First-principles data

1. an isolated pair of neutral Xe and Hg atoms, lowest electronic state found, the interaction energy over the bare nuclei's repulsion: scalar-relativistic r2SCAN (remark: not checked against measurements) ratio of the interatomic potential to the unscreened nuclear Coulomb repulsion at 0.4 Å 0.0587, ratio of the interatomic potential to the unscreened nuclear Coulomb repulsion at 0.45 Å 0.0463, ratio of the interatomic potential to the unscreened nuclear Coulomb repulsion at 0.5 Å 0.0374, ratio of the interatomic potential to the unscreened nuclear Coulomb repulsion at 0.6 Å 0.0252, ratio of the interatomic potential to the unscreened nuclear Coulomb repulsion at 0.7 Å 0.0171, ratio of the interatomic potential to the unscreened nuclear Coulomb repulsion at 0.8 Å 0.0119
2. isolated neutral Mn–Hg diatomic system, lowest-energy state found, ratio of the interatomic potential to the unscreened nuclear repulsion: scalar-relativistic r2SCAN (remark: not checked against measurements) ratio of the interatomic potential to the unscreened nuclear Coulomb repulsion at 0.7 Å 0.0185, ratio of the interatomic potential to the unscreened nuclear Coulomb repulsion at 0.8 Å 0.0123, ratio of the interatomic potential to the unscreened nuclear Coulomb repulsion at 0.9 Å 0.00847, ratio of the interatomic potential to the unscreened nuclear Coulomb repulsion at 1 Å 0.00596, ratio of the interatomic potential to the unscreened nuclear Coulomb repulsion at 1.1 Å 0.00428, ratio of the interatomic potential to the unscreened nuclear Coulomb repulsion at 1.2 Å 0.00314
3. isolated neutral Tc–Hf diatomic system, lowest-energy state found, ratio of the interatomic potential to the unscreened nuclear repulsion: scalar-relativistic r2SCAN (remark: not checked against measurements; r2SCAN's free Tc atom has a configuration that isn't the lowest in CCSD(T); lacks spin-orbit coupling, which matters here) ratio of the interatomic potential to the unscreened nuclear Coulomb repulsion at 1.8 Å -8.86e-05, ratio of the interatomic potential to the unscreened nuclear Coulomb repulsion at 2 Å -0.000183
4. isolated neutral Al–Zr diatomic system, lowest-energy state found, ratio of the interatomic potential to the unscreened nuclear repulsion: scalar-relativistic r2SCAN (remark: not checked against measurements) ratio of the interatomic potential to the unscreened nuclear Coulomb repulsion at 0.5 Å 0.0703, ratio of the interatomic potential to the unscreened nuclear Coulomb repulsion at 0.6 Å 0.0471, ratio of the interatomic potential to the unscreened nuclear Coulomb repulsion at 0.7 Å 0.0331, ratio of the interatomic potential to the unscreened nuclear Coulomb repulsion at 0.8 Å 0.0246
5. isolated neutral Ni–Os diatomic system, lowest-energy state found, ratio of the interatomic potential to the unscreened nuclear repulsion: scalar-relativistic r2SCAN (remark: not checked against measurements) ratio of the interatomic potential to the unscreened nuclear Coulomb repulsion at 0.8 Å 0.0107, ratio of the interatomic potential to the unscreened nuclear Coulomb repulsion at 0.9 Å 0.00698
6. isolated neutral He–Ge diatomic system, lowest-energy state found, ratio of the interatomic potential to the unscreened nuclear repulsion: scalar-relativistic r2SCAN (remark: not checked against measurements) ratio of the interatomic potential to the unscreened nuclear Coulomb repulsion at 0.3 Å 0.175, ratio of the interatomic potential to the unscreened nuclear Coulomb repulsion at 0.35 Å 0.140, ratio of the interatomic potential to the unscreened nuclear Coulomb repulsion at 0.4 Å 0.115, ratio of the interatomic potential to the unscreened nuclear Coulomb repulsion at 0.45 Å 0.0966, ratio of the interatomic potential to the unscreened nuclear Coulomb repulsion at 0.5 Å 0.0817, ratio of the interatomic potential to the unscreened nuclear Coulomb repulsion at 0.6 Å 0.0585
7. isolated neutral Mn–Ru diatomic system, lowest-energy state found, ratio of the interatomic potential to the unscreened nuclear repulsion: scalar-relativistic r2SCAN (remark: not checked against measurements) ratio of the interatomic potential to the unscreened nuclear Coulomb repulsion at 0.6 Å 0.0373, ratio of the interatomic potential to the unscreened nuclear Coulomb repulsion at 0.7 Å 0.0235, ratio of the interatomic potential to the unscreened nuclear Coulomb repulsion at 0.8 Å 0.0150, ratio of the interatomic potential to the unscreened nuclear Coulomb repulsion at 0.9 Å 0.00974, ratio of the interatomic potential to the unscreened nuclear Coulomb repulsion at 1 Å 0.00634, ratio of the interatomic potential to the unscreened nuclear Coulomb repulsion at 1.1 Å 0.00407
8. an isolated pair of neutral Ne and Cu atoms, lowest electronic state found, the interaction energy over the bare nuclei's repulsion: scalar-relativistic r2SCAN (remark: not checked against measurements) ratio of the interatomic potential to the unscreened nuclear Coulomb repulsion at 1 Å 0.0103, ratio of the interatomic potential to the unscreened nuclear Coulomb repulsion at 1.1 Å 0.00677, ratio of the interatomic potential to the unscreened nuclear Coulomb repulsion at 1.2 Å 0.00439, ratio of the interatomic potential to the unscreened nuclear Coulomb repulsion at 1.3 Å 0.00285, ratio of the interatomic potential to the unscreened nuclear Coulomb repulsion at 1.4 Å 0.00185, ratio of the interatomic potential to the unscreened nuclear Coulomb repulsion at 1.5 Å 0.00122
9. isolated neutral Ni–Nb diatomic system, lowest-energy state found, ratio of the interatomic potential to the unscreened nuclear repulsion: scalar-relativistic r2SCAN (remark: not checked against measurements) ratio of the interatomic potential to the unscreened nuclear Coulomb repulsion at 0.25 Å 0.175, ratio of the interatomic potential to the unscreened nuclear Coulomb repulsion at 0.3 Å 0.135, ratio of the interatomic potential to the unscreened nuclear Coulomb repulsion at 0.35 Å 0.106, ratio of the interatomic potential to the unscreened nuclear Coulomb repulsion at 0.4 Å 0.0842, ratio of the interatomic potential to the unscreened nuclear Coulomb repulsion at 0.45 Å 0.0674, ratio of the interatomic potential to the unscreened nuclear Coulomb repulsion at 0.5 Å 0.0547
10. isolated neutral Co–Ni diatomic system, lowest-energy state found, ratio of the interatomic potential to the unscreened nuclear repulsion: scalar-relativistic r2SCAN (remark: not checked against measurements) ratio of the interatomic potential to the unscreened nuclear Coulomb repulsion at 0.25 Å 0.185, ratio of the interatomic potential to the unscreened nuclear Coulomb repulsion at 0.3 Å 0.144, ratio of the interatomic potential to the unscreened nuclear Coulomb repulsion at 0.35 Å 0.114, ratio of the interatomic potential to the unscreened nuclear Coulomb repulsion at 0.4 Å 0.0909, ratio of the interatomic potential to the unscreened nuclear Coulomb repulsion at 0.45 Å 0.0699, ratio of the interatomic potential to the unscreened nuclear Coulomb repulsion at 0.5 Å 0.0540
11. an isolated pair of neutral K and Pt atoms, lowest electronic state found, the interaction energy over the bare nuclei's repulsion: scalar-relativistic r2SCAN (remark: not checked against measurements; lacks spin-orbit coupling, which matters here) ratio of the interatomic potential to the unscreened nuclear Coulomb repulsion at 1 Å 0.00677, ratio of the interatomic potential to the unscreened nuclear Coulomb repulsion at 1.1 Å 0.00468, ratio of the interatomic potential to the unscreened nuclear Coulomb repulsion at 1.2 Å 0.00322, ratio of the interatomic potential to the unscreened nuclear Coulomb repulsion at 1.3 Å 0.00217, ratio of the interatomic potential to the unscreened nuclear Coulomb repulsion at 1.4 Å 0.00143, ratio of the interatomic potential to the unscreened nuclear Coulomb repulsion at 1.5 Å 0.000899
12. isolated neutral Sr–Pb diatomic system, lowest-energy state found, ratio of the interatomic potential to the unscreened nuclear repulsion: scalar-relativistic r2SCAN (remark: not checked against measurements) ratio of the interatomic potential to the unscreened nuclear Coulomb repulsion at 0.35 Å 0.0824, ratio of the interatomic potential to the unscreened nuclear Coulomb repulsion at 0.4 Å 0.0650, ratio of the interatomic potential to the unscreened nuclear Coulomb repulsion at 0.45 Å 0.0513, ratio of the interatomic potential to the unscreened nuclear Coulomb repulsion at 0.5 Å 0.0407, ratio of the interatomic potential to the unscreened nuclear Coulomb repulsion at 0.6 Å 0.0269, ratio of the interatomic potential to the unscreened nuclear Coulomb repulsion at 0.7 Å 0.0185
13. isolated neutral Sb–Pb diatomic system, lowest-energy state found, ratio of the interatomic potential to the unscreened nuclear repulsion: scalar-relativistic r2SCAN (remark: not checked against measurements) ratio of the interatomic potential to the unscreened nuclear Coulomb repulsion at 0.4 Å 0.0597, ratio of the interatomic potential to the unscreened nuclear Coulomb repulsion at 0.45 Å 0.0472, ratio of the interatomic potential to the unscreened nuclear Coulomb repulsion at 0.5 Å 0.0382, ratio of the interatomic potential to the unscreened nuclear Coulomb repulsion at 0.6 Å 0.0259, ratio of the interatomic potential to the unscreened nuclear Coulomb repulsion at 0.7 Å 0.0176, ratio of the interatomic potential to the unscreened nuclear Coulomb repulsion at 0.8 Å 0.0122
14. isolated neutral He–Rb diatomic system, lowest-energy state found, ratio of the interatomic potential to the unscreened nuclear repulsion: scalar-relativistic r2SCAN (remark: not checked against measurements) ratio of the interatomic potential to the unscreened nuclear Coulomb repulsion at 0.3 Å 0.185, ratio of the interatomic potential to the unscreened nuclear Coulomb repulsion at 0.35 Å 0.156, ratio of the interatomic potential to the unscreened nuclear Coulomb repulsion at 0.4 Å 0.133, ratio of the interatomic potential to the unscreened nuclear Coulomb repulsion at 0.45 Å 0.113, ratio of the interatomic potential to the unscreened nuclear Coulomb repulsion at 0.5 Å 0.0957, ratio of the interatomic potential to the unscreened nuclear Coulomb repulsion at 0.6 Å 0.0687
15. isolated neutral As–Ta diatomic system, lowest-energy state found, ratio of the interatomic potential to the unscreened nuclear repulsion: scalar-relativistic r2SCAN (remark: not checked against measurements) ratio of the interatomic potential to the unscreened nuclear Coulomb repulsion at 0.35 Å 0.0839, ratio of the interatomic potential to the unscreened nuclear Coulomb repulsion at 0.4 Å 0.0650, ratio of the interatomic potential to the unscreened nuclear Coulomb repulsion at 0.45 Å 0.0513, ratio of the interatomic potential to the unscreened nuclear Coulomb repulsion at 0.5 Å 0.0410, ratio of the interatomic potential to the unscreened nuclear Coulomb repulsion at 0.6 Å 0.0260, ratio of the interatomic potential to the unscreened nuclear Coulomb repulsion at 0.7 Å 0.0166
16. an isolated pair of neutral V and Kr atoms, lowest electronic state found, the interaction energy over the bare nuclei's repulsion: scalar-relativistic r2SCAN (remark: not checked against measurements; r2SCAN's free V atom has a configuration that isn't the lowest in CCSD(T)) ratio of the interatomic potential to the unscreened nuclear Coulomb repulsion at 0.9 Å 0.0148, ratio of the interatomic potential to the unscreened nuclear Coulomb repulsion at 1 Å 0.0106, ratio of the interatomic potential to the unscreened nuclear Coulomb repulsion at 1.1 Å 0.00771, ratio of the interatomic potential to the unscreened nuclear Coulomb repulsion at 1.2 Å 0.00567, ratio of the interatomic potential to the unscreened nuclear Coulomb repulsion at 1.3 Å 0.00416, ratio of the interatomic potential to the unscreened nuclear Coulomb repulsion at 1.4 Å 0.00305
17. isolated neutral P–Zr diatomic system, lowest-energy state found, ratio of the interatomic potential to the unscreened nuclear repulsion: scalar-relativistic r2SCAN (remark: not checked against measurements; r2SCAN's free Zr atom has a configuration that isn't the lowest in CCSD(T)) ratio of the interatomic potential to the unscreened nuclear Coulomb repulsion at 0.9 Å 0.0182, ratio of the interatomic potential to the unscreened nuclear Coulomb repulsion at 1 Å 0.0131, ratio of the interatomic potential to the unscreened nuclear Coulomb repulsion at 1.1 Å 0.00922, ratio of the interatomic potential to the unscreened nuclear Coulomb repulsion at 1.2 Å 0.00640, ratio of the interatomic potential to the unscreened nuclear Coulomb repulsion at 1.3 Å 0.00443, ratio of the interatomic potential to the unscreened nuclear Coulomb repulsion at 1.4 Å 0.00296
18. isolated neutral Li–As diatomic system, lowest-energy state found, ratio of the interatomic potential to the unscreened nuclear repulsion: scalar-relativistic r2SCAN (remark: not checked against measurements) ratio of the interatomic potential to the unscreened nuclear Coulomb repulsion at 0.1 Å 0.490, ratio of the interatomic potential to the unscreened nuclear Coulomb repulsion at 0.125 Å 0.426, ratio of the interatomic potential to the unscreened nuclear Coulomb repulsion at 0.15 Å 0.371, ratio of the interatomic potential to the unscreened nuclear Coulomb repulsion at 0.2 Å 0.282, ratio of the interatomic potential to the unscreened nuclear Coulomb repulsion at 0.25 Å 0.217, ratio of the interatomic potential to the unscreened nuclear Coulomb repulsion at 0.3 Å 0.172
19. isolated neutral In–Re diatomic system, lowest-energy state found, ratio of the interatomic potential to the unscreened nuclear repulsion: scalar-relativistic r2SCAN (remark: not checked against measurements; lacks spin-orbit coupling, which matters here) ratio of the interatomic potential to the unscreened nuclear Coulomb repulsion at 1.1 Å 0.00373, ratio of the interatomic potential to the unscreened nuclear Coulomb repulsion at 1.2 Å 0.00267, ratio of the interatomic potential to the unscreened nuclear Coulomb repulsion at 1.3 Å 0.00191, ratio of the interatomic potential to the unscreened nuclear Coulomb repulsion at 1.4 Å 0.00136, ratio of the interatomic potential to the unscreened nuclear Coulomb repulsion at 1.5 Å 0.000964, ratio of the interatomic potential to the unscreened nuclear Coulomb repulsion at 1.6 Å 0.000678
20. isolated neutral Ne–Kr diatomic system, lowest-energy state found, ratio of the interatomic potential to the unscreened nuclear repulsion: scalar-relativistic r2SCAN (remark: this method missed its lab check on noble gases' repulsion below 80 eV) ratio of the interatomic potential to the unscreened nuclear Coulomb repulsion at 1.6 Å 0.00277, ratio of the interatomic potential to the unscreened nuclear Coulomb repulsion at 1.8 Å 0.00156, ratio of the interatomic potential to the unscreened nuclear Coulomb repulsion at 2 Å 0.000839, ratio of the interatomic potential to the unscreened nuclear Coulomb repulsion at 2.2 Å 0.000432, ratio of the interatomic potential to the unscreened nuclear Coulomb repulsion at 2.4 Å 0.000212, ratio of the interatomic potential to the unscreened nuclear Coulomb repulsion at 2.6 Å 9.78e-05
21. isolated neutral In–Pt diatomic system, lowest-energy state found, ratio of the interatomic potential to the unscreened nuclear repulsion: scalar-relativistic r2SCAN (remark: not checked against measurements) ratio of the interatomic potential to the unscreened nuclear Coulomb repulsion at 0.4 Å 0.0609, ratio of the interatomic potential to the unscreened nuclear Coulomb repulsion at 0.45 Å 0.0476, ratio of the interatomic potential to the unscreened nuclear Coulomb repulsion at 0.5 Å 0.0380, ratio of the interatomic potential to the unscreened nuclear Coulomb repulsion at 0.6 Å 0.0252, ratio of the interatomic potential to the unscreened nuclear Coulomb repulsion at 0.7 Å 0.0169, ratio of the interatomic potential to the unscreened nuclear Coulomb repulsion at 0.8 Å 0.0114
22. isolated neutral Ni–Zn diatomic system, lowest-energy state found, ratio of the interatomic potential to the unscreened nuclear repulsion: scalar-relativistic r2SCAN (remark: not checked against measurements) ratio of the interatomic potential to the unscreened nuclear Coulomb repulsion at 0.25 Å 0.182, ratio of the interatomic potential to the unscreened nuclear Coulomb repulsion at 0.3 Å 0.142, ratio of the interatomic potential to the unscreened nuclear Coulomb repulsion at 0.35 Å 0.113, ratio of the interatomic potential to the unscreened nuclear Coulomb repulsion at 0.4 Å 0.0870, ratio of the interatomic potential to the unscreened nuclear Coulomb repulsion at 0.45 Å 0.0672, ratio of the interatomic potential to the unscreened nuclear Coulomb repulsion at 0.5 Å 0.0527
23. an isolated pair of neutral Y and I atoms, lowest electronic state found, the interaction energy over the bare nuclei's repulsion: scalar-relativistic r2SCAN (remark: not checked against measurements) ratio of the interatomic potential to the unscreened nuclear Coulomb repulsion at 0.35 Å 0.0959, ratio of the interatomic potential to the unscreened nuclear Coulomb repulsion at 0.4 Å 0.0752, ratio of the interatomic potential to the unscreened nuclear Coulomb repulsion at 0.45 Å 0.0604, ratio of the interatomic potential to the unscreened nuclear Coulomb repulsion at 0.5 Å 0.0498, ratio of the interatomic potential to the unscreened nuclear Coulomb repulsion at 0.6 Å 0.0348, ratio of the interatomic potential to the unscreened nuclear Coulomb repulsion at 0.7 Å 0.0240
24. isolated neutral Cr–In diatomic system, lowest-energy state found, ratio of the interatomic potential to the unscreened nuclear repulsion: scalar-relativistic r2SCAN (remark: not checked against measurements) ratio of the interatomic potential to the unscreened nuclear Coulomb repulsion at 2 Å 0.000230, ratio of the interatomic potential to the unscreened nuclear Coulomb repulsion at 2.2 Å 3.84e-05, ratio of the interatomic potential to the unscreened nuclear Coulomb repulsion at 2.4 Å -6.77e-05, ratio of the interatomic potential to the unscreened nuclear Coulomb repulsion at 2.6 Å -0.000138
25. isolated neutral Mo–Ru diatomic system, lowest-energy state found, ratio of the interatomic potential to the unscreened nuclear repulsion: scalar-relativistic r2SCAN (remark: not checked against measurements) ratio of the interatomic potential to the unscreened nuclear Coulomb repulsion at 0.7 Å 0.0236, ratio of the interatomic potential to the unscreened nuclear Coulomb repulsion at 0.8 Å 0.0158, ratio of the interatomic potential to the unscreened nuclear Coulomb repulsion at 0.9 Å 0.0104, ratio of the interatomic potential to the unscreened nuclear Coulomb repulsion at 1 Å 0.00676, ratio of the interatomic potential to the unscreened nuclear Coulomb repulsion at 1.1 Å 0.00440, ratio of the interatomic potential to the unscreened nuclear Coulomb repulsion at 1.2 Å 0.00281
26. isolated neutral Na–P diatomic system, lowest-energy state found, ratio of the interatomic potential to the unscreened nuclear repulsion: scalar-relativistic r2SCAN (remark: not checked against measurements) ratio of the interatomic potential to the unscreened nuclear Coulomb repulsion at 0.35 Å 0.161, ratio of the interatomic potential to the unscreened nuclear Coulomb repulsion at 0.4 Å 0.134, ratio of the interatomic potential to the unscreened nuclear Coulomb repulsion at 0.45 Å 0.115, ratio of the interatomic potential to the unscreened nuclear Coulomb repulsion at 0.5 Å 0.100, ratio of the interatomic potential to the unscreened nuclear Coulomb repulsion at 0.6 Å 0.0704, ratio of the interatomic potential to the unscreened nuclear Coulomb repulsion at 0.7 Å 0.0475
27. isolated neutral F–Mn diatomic system, lowest-energy state found, ratio of the interatomic potential to the unscreened nuclear repulsion: scalar-relativistic r2SCAN (remark: not checked against measurements) ratio of the interatomic potential to the unscreened nuclear Coulomb repulsion at 1.5 Å -0.00150
28. an isolated pair of neutral K and Sr atoms, lowest electronic state found, the interaction energy over the bare nuclei's repulsion: scalar-relativistic r2SCAN (remark: not checked against measurements) ratio of the interatomic potential to the unscreened nuclear Coulomb repulsion at 2 Å 0.00119, ratio of the interatomic potential to the unscreened nuclear Coulomb repulsion at 2.2 Å 0.000789, ratio of the interatomic potential to the unscreened nuclear Coulomb repulsion at 2.4 Å 0.000551, ratio of the interatomic potential to the unscreened nuclear Coulomb repulsion at 2.6 Å 0.000401, ratio of the interatomic potential to the unscreened nuclear Coulomb repulsion at 2.8 Å 0.000295, ratio of the interatomic potential to the unscreened nuclear Coulomb repulsion at 3 Å 0.000219
29. isolated neutral Na–Mg diatomic system, lowest-energy state found, ratio of the interatomic potential to the unscreened nuclear repulsion: scalar-relativistic r2SCAN (remark: not checked against measurements) ratio of the interatomic potential to the unscreened nuclear Coulomb repulsion at 0.1 Å 0.522, ratio of the interatomic potential to the unscreened nuclear Coulomb repulsion at 0.125 Å 0.459, ratio of the interatomic potential to the unscreened nuclear Coulomb repulsion at 0.15 Å 0.407, ratio of the interatomic potential to the unscreened nuclear Coulomb repulsion at 0.2 Å 0.327, ratio of the interatomic potential to the unscreened nuclear Coulomb repulsion at 0.25 Å 0.261, ratio of the interatomic potential to the unscreened nuclear Coulomb repulsion at 0.3 Å 0.208
30. isolated neutral Br–Ba diatomic system, lowest-energy state found, ratio of the interatomic potential to the unscreened nuclear repulsion: scalar-relativistic r2SCAN (remark: not checked against measurements) ratio of the interatomic potential to the unscreened nuclear Coulomb repulsion at 1.3 Å 0.00371, ratio of the interatomic potential to the unscreened nuclear Coulomb repulsion at 1.4 Å 0.00279, ratio of the interatomic potential to the unscreened nuclear Coulomb repulsion at 1.5 Å 0.00207, ratio of the interatomic potential to the unscreened nuclear Coulomb repulsion at 1.6 Å 0.00150, ratio of the interatomic potential to the unscreened nuclear Coulomb repulsion at 1.8 Å 0.000698, ratio of the interatomic potential to the unscreened nuclear Coulomb repulsion at 2 Å 0.000203
31. an isolated pair of neutral K and I atoms, lowest electronic state found, the interaction energy over the bare nuclei's repulsion: scalar-relativistic r2SCAN (remark: not checked against measurements) ratio of the interatomic potential to the unscreened nuclear Coulomb repulsion at 0.25 Å 0.179, ratio of the interatomic potential to the unscreened nuclear Coulomb repulsion at 0.3 Å 0.141, ratio of the interatomic potential to the unscreened nuclear Coulomb repulsion at 0.35 Å 0.111, ratio of the interatomic potential to the unscreened nuclear Coulomb repulsion at 0.4 Å 0.0889, ratio of the interatomic potential to the unscreened nuclear Coulomb repulsion at 0.45 Å 0.0729, ratio of the interatomic potential to the unscreened nuclear Coulomb repulsion at 0.5 Å 0.0609
32. an isolated pair of neutral Li and Nb atoms, lowest electronic state found, the interaction energy over the bare nuclei's repulsion: scalar-relativistic r2SCAN (remark: not checked against measurements) ratio of the interatomic potential to the unscreened nuclear Coulomb repulsion at 0.35 Å 0.154, ratio of the interatomic potential to the unscreened nuclear Coulomb repulsion at 0.4 Å 0.126, ratio of the interatomic potential to the unscreened nuclear Coulomb repulsion at 0.45 Å 0.103, ratio of the interatomic potential to the unscreened nuclear Coulomb repulsion at 0.5 Å 0.0851, ratio of the interatomic potential to the unscreened nuclear Coulomb repulsion at 0.6 Å 0.0590, ratio of the interatomic potential to the unscreened nuclear Coulomb repulsion at 0.7 Å 0.0422